Compound, System, Theory, Remark, ⁷¹Ga quadrupolar coupling constant C_Q [MHz]
amorphous 1:2:1 indium-gallium-zinc oxide, "Ga atom (bonded to 5 O; 4.00 Å from the defect) at interstitial H (charge +1; as a hydroxyl; nearest metals Ga at 2.3 Å, Zn at 2.4 Å, Ga at 2.5 Å, Zn at 2.7 Å and Ga at 2.9 Å)", LAK on r2SCAN geometries, such values missed their lab check; a learned potential made the glass, 12.7